Relaxed structures from a DFT study of atomic Ti adsorbed on Al-terminated Al3Ti(110) precovered with 5.7 Al(CH3) per nm²

They can include metastable forms and reference structures, such as a clean host or a free molecule. Learned potentials proposed many of the starting structures, and made any amorphous part.

A slab (Al74C8H24Ti19), relaxed in rev-vdW-DF2 with the first 48 atoms held:
125
Lattice="10.842 0 0 -2.7105 12.9145 0 0 0 25" pbc="T T F"
Al 1.355 2.152 6
Al 4.066 2.152 6
Al 6.776 2.152 6
Al 9.487 2.152 6
Al -1.355 6.457 6
Al 1.355 6.457 6
Al 4.066 6.457 6
Al 6.776 6.457 6
Al -1.355 10.762 6
Al 1.355 10.762 6
Al 4.066 10.762 6
Al 6.776 10.762 6
Al 0 0 7.355
Ti 2.711 0 7.355
Al 5.421 0 7.355
Ti 8.132 0 7.355
Ti 0 4.305 7.355
Al 2.71 4.305 7.355
Ti 5.421 4.305 7.355
Al 8.132 4.305 7.355
Al 0 8.61 7.355
Ti 2.711 8.61 7.355
Al 5.421 8.61 7.355
Ti 8.131 8.61 7.355
Al 1.355 2.152 8.71
Al 4.066 2.152 8.71
Al 6.776 2.152 8.71
Al 9.487 2.152 8.71
Al -1.355 6.457 8.71
Al 1.355 6.457 8.71
Al 4.066 6.457 8.71
Al 6.776 6.457 8.71
Al -1.355 10.762 8.71
Al 1.355 10.762 8.71
Al 4.066 10.762 8.71
Al 6.776 10.762 8.71
Ti 0 0 10.066
Al 2.711 0 10.066
Ti 5.421 0 10.066
Al 8.132 0 10.066
Al 0 4.305 10.066
Ti 2.71 4.305 10.066
Al 5.421 4.305 10.066
Ti 8.132 4.305 10.066
Ti 0 8.61 10.066
Al 2.711 8.61 10.066
Ti 5.421 8.61 10.066
Al 8.131 8.61 10.066
Al 1.344 2.137 11.433
Al 9.482 2.147 11.437
Al 4.062 2.163 11.426
Al 6.783 2.171 11.415
Al 1.348 6.448 11.439
Al 4.056 6.444 11.404
Al 6.778 6.453 11.418
Al 9.476 6.454 11.398
Al -1.359 10.779 11.43
Al 1.355 10.752 11.419
Al 4.064 10.755 11.435
Al 6.781 10.782 11.429
Ti 2.745 0.002 12.745
Al 5.432 0.03 12.71
Ti 8.107 0.006 12.738
Ti -0.039 4.303 12.717
Al -0.026 8.617 12.688
Al 5.414 8.604 12.679
Al 2.686 4.26 12.764
Ti 5.411 4.326 12.783
Al 0.007 0.064 12.858
Ti 2.704 8.577 12.863
Ti 8.116 8.588 12.863
Al 8.104 4.249 12.972
Al -1.323 6.438 14.034
Al 4.113 2.093 14.109
Al 6.739 2.135 14.106
Al 4.098 6.434 14.066
Al 6.783 6.419 14.093
Al -1.32 10.76 14.123
Al 1.414 10.841 14.084
Al 4.036 10.837 14.118
Al 6.751 10.787 14.115
Al 1.421 2.22 14.233
Al 9.513 2.186 14.176
Al 1.434 6.335 14.156
Al 0.315 8.597 15.238
Al 5.358 8.645 15.246
Ti 5.442 0.019 15.383
Al 8.503 0.022 15.49
Al 0.115 4.315 15.467
Al -0.31 12.876 15.485
Al 2.922 4.289 15.573
Al 8.148 11.481 16.322
Al 0.057 1.27 16.426
H 5.064 4.098 17.038
C 7.188 0.16 17.112
C 1.034 12.742 17.099
H 6.373 0.921 17.174
H 9.023 4.246 17.206
C -0.849 4.767 17.155
H -1.045 5.851 17.178
C 5.134 8.474 17.211
C 0.331 8.556 17.223
H 1.837 11.969 17.169
C 3.996 4.264 17.253
H 4.105 8.14 17.418
H 4.08 0.763 17.581
H 5.832 7.735 17.632
H 1.054 7.798 17.563
H -0.658 8.301 17.628
H 0.629 9.536 17.626
H 4.157 12.139 17.601
H 5.301 9.44 17.708
H 7.931 0.611 17.794
H 3.895 5.219 17.794
H 0.278 12.319 17.784
H 3.64 3.458 17.916
H 8 9.461 17.951
H -0.27 4.513 18.054
C 8.143 10.545 18.074
C 0.102 1.719 18.369
H 0.929 2.408 18.604
H -1.751 10.697 18.615
H 10.011 2.188 18.717
H 7.329 10.92 18.715
H 0.256 0.798 18.955

A slab (Al74C8H24Ti19), relaxed in rev-vdW-DF2 with the first 48 atoms held:
125
Lattice="10.842 0 0 -2.7105 12.9145 0 0 0 25" pbc="T T F"
Al 1.355 2.152 6
Al 4.066 2.152 6
Al 6.776 2.152 6
Al 9.487 2.152 6
Al -1.355 6.457 6
Al 1.355 6.457 6
Al 4.066 6.457 6
Al 6.776 6.457 6
Al -1.355 10.762 6
Al 1.355 10.762 6
Al 4.066 10.762 6
Al 6.776 10.762 6
Al 0 0 7.355
Ti 2.711 0 7.355
Al 5.421 0 7.355
Ti 8.132 0 7.355
Ti 0 4.305 7.355
Al 2.71 4.305 7.355
Ti 5.421 4.305 7.355
Al 8.132 4.305 7.355
Al 0 8.61 7.355
Ti 2.711 8.61 7.355
Al 5.421 8.61 7.355
Ti 8.131 8.61 7.355
Al 1.355 2.152 8.71
Al 4.066 2.152 8.71
Al 6.776 2.152 8.71
Al 9.487 2.152 8.71
Al -1.355 6.457 8.71
Al 1.355 6.457 8.71
Al 4.066 6.457 8.71
Al 6.776 6.457 8.71
Al -1.355 10.762 8.71
Al 1.355 10.762 8.71
Al 4.066 10.762 8.71
Al 6.776 10.762 8.71
Ti 0 0 10.066
Al 2.711 0 10.066
Ti 5.421 0 10.066
Al 8.132 0 10.066
Al 0 4.305 10.066
Ti 2.71 4.305 10.066
Al 5.421 4.305 10.066
Ti 8.132 4.305 10.066
Ti 0 8.61 10.066
Al 2.711 8.61 10.066
Ti 5.421 8.61 10.066
Al 8.131 8.61 10.066
Al 1.354 2.141 11.429
Al 9.489 2.145 11.424
Al 4.065 2.161 11.427
Al 6.781 2.165 11.415
Al 1.36 6.451 11.403
Al 4.06 6.453 11.404
Al 6.778 6.455 11.413
Al 9.482 6.454 11.396
Al -1.363 10.776 11.43
Al 1.355 10.754 11.417
Al 4.065 10.753 11.435
Al 6.78 10.775 11.423
Al 5.418 0.042 12.712
Al -0.012 8.594 12.676
Al 5.428 8.585 12.684
Ti 0.031 12.905 12.737
Ti 5.394 12.901 12.737
Ti -0.006 4.303 12.781
Ti 5.428 4.322 12.773
Ti 8.128 8.594 12.825
Al 0.01 0.052 12.854
Al 2.715 4.218 12.881
Al 8.129 4.247 12.943
Ti 2.707 8.575 12.887
Al 1.352 6.373 14.037
Al 4.052 6.392 14.048
Al -1.357 6.489 14.034
Al 4.101 2.093 14.139
Al 6.746 2.055 14.089
Al 6.782 6.489 14.069
Al -1.335 10.746 14.124
Al 6.742 10.74 14.117
Al 1.393 10.838 14.073
Al 4.011 10.849 14.115
Al 9.462 2.065 14.163
Al 1.365 2.164 14.201
Al 0.28 8.601 15.229
Al 5.14 8.602 15.246
Ti 5.39 0.017 15.398
Al -0.23 4.189 15.387
Al 5.56 4.202 15.355
Al 5.751 12.845 15.506
Al -0.344 12.894 15.484
Al 8.112 11.48 16.32
Al 0.026 1.274 16.425
C 7.158 0.142 17.123
H 1.789 11.902 17.14
C 1.002 12.694 17.095
H 6.348 0.912 17.151
C -0.561 4.798 17.244
H -0.926 5.837 17.227
C 0.353 8.566 17.212
C 5.096 8.565 17.231
C 5.731 4.286 17.321
H 1.07 7.796 17.536
H 4.132 8.138 17.55
H 4.071 0.698 17.594
H 6.774 4.089 17.622
H 5.906 7.942 17.64
H -0.629 8.334 17.648
H 0.683 9.54 17.602
H 5.191 9.577 17.649
H 4.119 12.141 17.642
H 5.451 5.278 17.707
H 7.899 0.617 17.79
H 5.091 3.536 17.812
H 9.531 4.177 17.755
H 0.361 4.777 17.847
H 0.239 12.275 17.774
H 8.021 9.452 17.939
C 8.156 10.537 18.069
C 0.024 1.664 18.385
H -1.731 10.694 18.594
H 9.888 2.021 18.744
H 0.772 2.427 18.653
H 7.348 10.898 18.726
H 0.267 0.745 18.942

A slab (Al74C8H24Ti19), relaxed in rev-vdW-DF2 with the first 48 atoms held:
125
Lattice="10.842 0 0 -2.7105 12.9145 0 0 0 25" pbc="T T F"
Al 1.355 2.152 6
Al 4.066 2.152 6
Al 6.776 2.152 6
Al 9.487 2.152 6
Al -1.355 6.457 6
Al 1.355 6.457 6
Al 4.066 6.457 6
Al 6.776 6.457 6
Al -1.355 10.762 6
Al 1.355 10.762 6
Al 4.066 10.762 6
Al 6.776 10.762 6
Al 0 0 7.355
Ti 2.711 0 7.355
Al 5.421 0 7.355
Ti 8.132 0 7.355
Ti 0 4.305 7.355
Al 2.71 4.305 7.355
Ti 5.421 4.305 7.355
Al 8.132 4.305 7.355
Al 0 8.61 7.355
Ti 2.711 8.61 7.355
Al 5.421 8.61 7.355
Ti 8.131 8.61 7.355
Al 1.355 2.152 8.71
Al 4.066 2.152 8.71
Al 6.776 2.152 8.71
Al 9.487 2.152 8.71
Al -1.355 6.457 8.71
Al 1.355 6.457 8.71
Al 4.066 6.457 8.71
Al 6.776 6.457 8.71
Al -1.355 10.762 8.71
Al 1.355 10.762 8.71
Al 4.066 10.762 8.71
Al 6.776 10.762 8.71
Ti 0 0 10.066
Al 2.711 0 10.066
Ti 5.421 0 10.066
Al 8.132 0 10.066
Al 0 4.305 10.066
Ti 2.71 4.305 10.066
Al 5.421 4.305 10.066
Ti 8.132 4.305 10.066
Ti 0 8.61 10.066
Al 2.711 8.61 10.066
Ti 5.421 8.61 10.066
Al 8.131 8.61 10.066
Al 9.491 2.139 11.391
Al 1.357 2.159 11.382
Al 6.77 6.448 11.411
Al 9.483 6.454 11.406
Al -1.362 10.762 11.397
Al 1.357 10.796 11.407
Al 4.071 10.789 11.403
Al 6.776 10.752 11.395
Al 6.773 2.129 11.455
Al 4.059 2.152 11.457
Al 4.057 6.445 11.462
Al 1.348 6.457 11.465
Ti 2.711 8.656 12.636
Al 8.088 4.281 12.733
Al -0.002 8.663 12.741
Ti -0.006 12.888 12.743
Ti 5.442 12.872 12.746
Al 5.427 0.047 12.842
Ti 5.412 4.332 12.824
Al 5.399 8.589 12.774
Ti 8.112 8.601 12.847
Al 8.142 12.85 12.845
Al 2.742 4.336 12.943
Ti -0.019 4.309 12.97
Al 1.375 1.988 13.983
Al 9.5 1.972 14.003
Al -1.344 6.564 14.041
Al 6.816 10.799 14.043
Al 6.804 6.407 14.081
Al 1.295 10.732 14.129
Al -1.373 10.797 14.054
Al 4.158 10.754 14.112
Al 4.083 2.183 14.201
Al 6.811 2.18 14.216
Al 1.389 6.749 14.22
Al 4.107 6.558 14.286
Al 8.885 4.247 15.236
Ti 2.783 8.848 15.322
Al 1.184 4.342 15.363
Al 3.085 0.043 15.511
Al 7.785 0.045 15.521
Al 5.611 8.601 15.511
Al -0.106 8.68 15.546
Al 2.737 11.441 16.246
Al 5.428 1.271 16.385
H -1.782 12.568 16.934
H 9.708 0.673 17.163
C 8.503 4.383 17.177
C -0.728 12.788 17.165
C 6.169 12.86 17.189
C 1.66 4.131 17.266
C 6.45 8.56 17.312
H 6.613 11.859 17.319
H 2.753 4.075 17.393
H 7.434 4.578 17.351
C -0.856 8.636 17.387
H 6.95 7.598 17.506
H -1.601 7.839 17.515
H 2.769 8.899 17.531
H 7.183 9.365 17.461
H 9.085 5.202 17.627
H 2.017 0.808 17.748
H 1.218 3.212 17.681
H 8.768 3.443 17.683
H -1.32 9.591 17.677
C 2.749 10.006 17.697
H 1.289 4.989 17.849
H -0.35 11.981 17.812
H 5.282 3.263 18.02
H 8.272 0.161 18.082
H -0.02 8.435 18.078
H 5.649 8.678 18.061
C 5.395 2.175 18.151
H 1.851 10.165 18.315
H 3.638 10.196 18.319
H 6.322 2.001 18.718
H 4.548 1.821 18.76

A slab (Al74C8H24Ti19), relaxed in rev-vdW-DF2 with the first 48 atoms held:
125
Lattice="10.842 0 0 -2.7105 12.9145 0 0 0 25" pbc="T T F"
Al 1.355 2.152 6
Al 4.066 2.152 6
Al 6.776 2.152 6
Al 9.487 2.152 6
Al -1.355 6.457 6
Al 1.355 6.457 6
Al 4.066 6.457 6
Al 6.776 6.457 6
Al -1.355 10.762 6
Al 1.355 10.762 6
Al 4.066 10.762 6
Al 6.776 10.762 6
Al 0 0 7.355
Ti 2.711 0 7.355
Al 5.421 0 7.355
Ti 8.132 0 7.355
Ti 0 4.305 7.355
Al 2.71 4.305 7.355
Ti 5.421 4.305 7.355
Al 8.132 4.305 7.355
Al 0 8.61 7.355
Ti 2.711 8.61 7.355
Al 5.421 8.61 7.355
Ti 8.131 8.61 7.355
Al 1.355 2.152 8.71
Al 4.066 2.152 8.71
Al 6.776 2.152 8.71
Al 9.487 2.152 8.71
Al -1.355 6.457 8.71
Al 1.355 6.457 8.71
Al 4.066 6.457 8.71
Al 6.776 6.457 8.71
Al -1.355 10.762 8.71
Al 1.355 10.762 8.71
Al 4.066 10.762 8.71
Al 6.776 10.762 8.71
Ti 0 0 10.066
Al 2.711 0 10.066
Ti 5.421 0 10.066
Al 8.132 0 10.066
Al 0 4.305 10.066
Ti 2.71 4.305 10.066
Al 5.421 4.305 10.066
Ti 8.132 4.305 10.066
Ti 0 8.61 10.066
Al 2.711 8.61 10.066
Ti 5.421 8.61 10.066
Al 8.131 8.61 10.066
Al 9.492 2.139 11.391
Al 1.358 2.158 11.381
Al 6.77 6.447 11.41
Al 9.483 6.454 11.406
Al -1.362 10.762 11.398
Al 1.358 10.796 11.407
Al 4.071 10.789 11.404
Al 6.776 10.752 11.394
Al 6.773 2.129 11.455
Al 4.06 2.152 11.457
Al 4.058 6.445 11.461
Al 1.349 6.458 11.465
Ti 2.711 8.657 12.636
Al 8.088 4.28 12.739
Al -0.002 8.664 12.741
Ti -0.005 12.888 12.742
Ti 5.442 12.872 12.745
Al 5.428 0.048 12.843
Ti 5.412 4.332 12.823
Al 5.4 8.588 12.774
Ti 8.111 8.6 12.846
Al 8.143 12.849 12.844
Al 2.744 4.337 12.937
Ti -0.017 4.308 12.973
Al 1.376 1.986 13.981
Al 9.501 1.967 14.003
Al -1.345 6.566 14.039
Al 6.815 10.798 14.042
Al 6.803 6.407 14.081
Al 1.294 10.732 14.129
Al -1.373 10.798 14.055
Al 4.156 10.754 14.112
Al 4.084 2.184 14.201
Al 6.813 2.181 14.217
Al 1.387 6.75 14.22
Al 4.106 6.558 14.286
Al 8.917 4.246 15.239
Ti 2.781 8.848 15.322
Al 1.213 4.34 15.359
Al 3.085 0.046 15.511
Al 7.783 0.043 15.521
Al 5.609 8.602 15.51
Al -0.108 8.68 15.546
Al 2.733 11.442 16.246
Al 5.431 1.272 16.384
H -1.796 12.656 16.935
H 9.622 0.738 17.23
C 8.51 4.388 17.174
C -0.73 12.807 17.165
C 6.164 12.844 17.191
C 1.691 4.121 17.261
H 7.443 4.599 17.335
C 6.447 8.568 17.313
H 6.709 11.887 17.253
H 2.783 4.066 17.389
C -0.86 8.628 17.386
H 6.94 7.605 17.514
H -1.61 7.835 17.507
H 2.773 8.9 17.532
H 7.184 9.37 17.456
H 9.099 5.198 17.631
H 1.249 3.199 17.671
H 8.755 3.444 17.685
H -1.318 9.583 17.684
C 2.745 10.007 17.697
H 2.074 0.804 17.777
H 1.318 4.975 17.848
H -0.397 11.958 17.785
H 5.301 3.264 18.022
H 8.244 0.014 18.09
H -0.026 8.417 18.077
H 5.645 8.698 18.059
C 5.402 2.174 18.151
H 1.844 10.162 18.312
H 3.631 10.201 18.322
H 6.328 1.99 18.717
H 4.553 1.828 18.76

A slab (Al74C8H24Ti19), relaxed in rev-vdW-DF2 with the first 48 atoms held:
125
Lattice="10.842 0 0 -2.7105 12.9145 0 0 0 25" pbc="T T F"
Al 1.355 2.152 6
Al 4.066 2.152 6
Al 6.776 2.152 6
Al 9.487 2.152 6
Al -1.355 6.457 6
Al 1.355 6.457 6
Al 4.066 6.457 6
Al 6.776 6.457 6
Al -1.355 10.762 6
Al 1.355 10.762 6
Al 4.066 10.762 6
Al 6.776 10.762 6
Al 0 0 7.355
Ti 2.711 0 7.355
Al 5.421 0 7.355
Ti 8.132 0 7.355
Ti 0 4.305 7.355
Al 2.71 4.305 7.355
Ti 5.421 4.305 7.355
Al 8.132 4.305 7.355
Al 0 8.61 7.355
Ti 2.711 8.61 7.355
Al 5.421 8.61 7.355
Ti 8.131 8.61 7.355
Al 1.355 2.152 8.71
Al 4.066 2.152 8.71
Al 6.776 2.152 8.71
Al 9.487 2.152 8.71
Al -1.355 6.457 8.71
Al 1.355 6.457 8.71
Al 4.066 6.457 8.71
Al 6.776 6.457 8.71
Al -1.355 10.762 8.71
Al 1.355 10.762 8.71
Al 4.066 10.762 8.71
Al 6.776 10.762 8.71
Ti 0 0 10.066
Al 2.711 0 10.066
Ti 5.421 0 10.066
Al 8.132 0 10.066
Al 0 4.305 10.066
Ti 2.71 4.305 10.066
Al 5.421 4.305 10.066
Ti 8.132 4.305 10.066
Ti 0 8.61 10.066
Al 2.711 8.61 10.066
Ti 5.421 8.61 10.066
Al 8.131 8.61 10.066
Al 1.353 2.141 11.429
Al 9.489 2.145 11.424
Al 4.065 2.162 11.427
Al 6.781 2.165 11.415
Al 1.36 6.451 11.402
Al 4.06 6.453 11.404
Al 6.778 6.455 11.413
Al 9.482 6.453 11.396
Al -1.363 10.776 11.43
Al 1.355 10.754 11.417
Al 4.065 10.753 11.435
Al 6.78 10.775 11.423
Al 5.418 0.042 12.712
Al -0.012 8.594 12.676
Al 5.427 8.585 12.684
Ti 0.03 12.905 12.737
Ti 5.393 12.901 12.737
Ti -0.007 4.303 12.781
Ti 5.428 4.322 12.773
Ti 8.127 8.594 12.825
Al 0.009 0.052 12.854
Al 2.715 4.218 12.881
Al 8.128 4.247 12.943
Ti 2.707 8.575 12.887
Al 1.352 6.373 14.037
Al 4.051 6.392 14.048
Al -1.358 6.489 14.034
Al 4.101 2.093 14.14
Al 6.747 2.055 14.09
Al 6.782 6.489 14.069
Al -1.335 10.746 14.124
Al 6.741 10.74 14.117
Al 1.392 10.838 14.073
Al 4.011 10.849 14.115
Al 9.463 2.066 14.164
Al 1.365 2.163 14.2
Al 0.28 8.6 15.229
Al 5.14 8.602 15.246
Ti 5.39 0.017 15.398
Al -0.224 4.189 15.387
Al 5.56 4.201 15.355
Al 5.751 12.845 15.506
Al -0.343 12.893 15.484
Al 8.111 11.479 16.32
Al 0.027 1.273 16.425
C 7.159 0.142 17.124
H 1.793 11.902 17.14
C 1.002 12.691 17.096
H 6.345 0.908 17.153
C -0.543 4.798 17.247
H -0.906 5.838 17.232
C 0.356 8.566 17.213
C 5.09 8.565 17.231
C 5.735 4.298 17.32
H 1.068 7.791 17.535
H 4.115 8.158 17.546
H 4.064 0.693 17.601
H 6.794 4.201 17.613
H 5.885 7.926 17.642
H 0.694 9.539 17.601
H 5.203 9.576 17.649
H 4.126 12.14 17.646
H 5.366 5.26 17.708
H -0.627 8.342 17.651
H 7.899 0.622 17.788
H 5.171 3.492 17.816
H 9.552 4.178 17.763
H 0.383 4.775 17.843
H 0.24 12.264 17.77
H 8.013 9.45 17.938
C 8.153 10.534 18.068
C 0.026 1.661 18.386
H -1.733 10.688 18.593
H 9.889 2.016 18.745
H 0.772 2.425 18.654
H 7.348 10.899 18.727
H 0.271 0.742 18.942

A slab (Al74C8H24Ti18), relaxed in rev-vdW-DF2 with the first 48 atoms held:
124
Lattice="10.842 0 0 -2.7105 12.9145 0 0 0 25" pbc="T T F"
Al 1.355 2.152 6
Al 4.066 2.152 6
Al 6.776 2.152 6
Al 9.487 2.152 6
Al -1.355 6.457 6
Al 1.355 6.457 6
Al 4.066 6.457 6
Al 6.776 6.457 6
Al -1.355 10.762 6
Al 1.355 10.762 6
Al 4.066 10.762 6
Al 6.776 10.762 6
Al 0 0 7.355
Ti 2.711 0 7.355
Al 5.421 0 7.355
Ti 8.132 0 7.355
Ti 0 4.305 7.355
Al 2.71 4.305 7.355
Ti 5.421 4.305 7.355
Al 8.132 4.305 7.355
Al 0 8.61 7.355
Ti 2.711 8.61 7.355
Al 5.421 8.61 7.355
Ti 8.131 8.61 7.355
Al 1.355 2.152 8.71
Al 4.066 2.152 8.71
Al 6.776 2.152 8.71
Al 9.487 2.152 8.71
Al -1.355 6.457 8.71
Al 1.355 6.457 8.71
Al 4.066 6.457 8.71
Al 6.776 6.457 8.71
Al -1.355 10.762 8.71
Al 1.355 10.762 8.71
Al 4.066 10.762 8.71
Al 6.776 10.762 8.71
Ti 0 0 10.066
Al 2.711 0 10.066
Ti 5.421 0 10.066
Al 8.132 0 10.066
Al 0 4.305 10.066
Ti 2.71 4.305 10.066
Al 5.421 4.305 10.066
Ti 8.132 4.305 10.066
Ti 0 8.61 10.066
Al 2.711 8.61 10.066
Ti 5.421 8.61 10.066
Al 8.131 8.61 10.066
Al 1.351 2.141 11.442
Al 4.067 2.146 11.378
Al 9.487 2.146 11.435
Al 6.775 2.152 11.373
Al 1.356 6.457 11.408
Al 4.062 6.452 11.414
Al 6.78 6.453 11.42
Al 9.485 6.458 11.397
Al -1.361 10.783 11.438
Al 1.358 10.759 11.391
Al 4.064 10.757 11.398
Al 6.783 10.781 11.437
Ti 2.734 0 12.74
Al -0.011 8.616 12.675
Al 5.432 8.605 12.681
Ti 5.396 12.906 12.74
Ti -0.006 4.307 12.788
Ti 5.426 4.301 12.795
Ti 8.133 8.607 12.838
Al 5.416 0.036 12.876
Al 0.006 0.061 12.857
Al 2.709 4.225 12.87
Al 8.136 4.257 12.927
Ti 2.712 8.598 12.946
Al 4.065 2.103 14.005
Al 6.775 2.066 13.988
Al 1.357 6.368 14.042
Al -1.345 6.487 14.036
Al 1.373 10.857 14.02
Al 4.049 10.851 14.026
Al 4.055 6.386 14.064
Al 6.797 6.519 14.076
Al -1.317 10.768 14.138
Al 6.745 10.764 14.137
Al 1.37 2.142 14.223
Al 9.45 2.064 14.19
Al 0.334 8.613 15.224
Al 5.118 8.611 15.245
Al -0.189 4.169 15.408
Al 5.661 4.287 15.373
Al 5.837 12.84 15.575
Al -0.425 12.874 15.557
Al 8.132 11.457 16.333
Al 0.002 1.28 16.442
H 1.725 12.345 16.961
H 6.571 0.732 17.077
C 0.785 12.889 17.144
H -0.873 5.836 17.234
C 0.372 8.63 17.204
C 5.078 8.586 17.226
C 4.637 12.87 17.169
C 5.89 4.226 17.328
C -0.471 4.811 17.262
H 4.122 11.904 17.302
H 3.76 1.013 17.41
H 4.114 8.159 17.546
H 6.963 4.237 17.582
H 1.126 7.909 17.557
H 5.888 7.963 17.633
H -0.603 8.356 17.632
H 0.643 9.633 17.568
H 5.171 9.599 17.642
H 5.454 3.31 17.756
H 9.669 4.178 17.822
H 0.477 4.838 17.823
H 5.42 5.093 17.816
H 8.027 9.425 17.945
H 0.295 12.44 18.022
H 7.921 0.157 18.088
C 8.134 10.513 18.077
C 0.033 1.654 18.399
H -1.771 10.697 18.625
H 0.77 2.425 18.664
H 7.298 10.859 18.704
H 9.891 1.979 18.771
H 0.305 0.731 18.935
